DFT results

Compound & Theory & Remark & Result \\
\hline
the Σ29 (520)[001] symmetric tilt grain boundary in CsCl-type RhAl & r²SCAN & - & min. Al-Al interatomic distance, d$_{min}$ 2.59 Å; shortest Al–Rh interatomic distance 2.44 Å; min. Rh-Rh interatomic distance, d$_{min}$ 2.56 Å \\
Σ19 (116)[1-10] symmetric tilt grain boundary in CsCl-type NiAl & r²SCAN & - & min. Al-Al interatomic distance, d$_{min}$ 2.57 Å; shortest Al–Ni interatomic distance 2.31 Å; min. Ni-Ni interatomic distance, d$_{min}$ 2.52 Å \\
Σ59 (7-13)[11-2] symmetric tilt grain boundary in fcc Al & r²SCAN & - & min. Al-Al interatomic distance, d$_{min}$ 2.52 Å \\
the Σ5 (001) twist grain boundary in CsCl-type RuAl & r²SCAN & a lower structure may exist & min. Al-Al interatomic distance, d$_{min}$ 2.71 Å; shortest Al–Ru interatomic distance 2.39 Å; min. Ru-Ru interatomic distance, d$_{min}$ 2.33 Å \\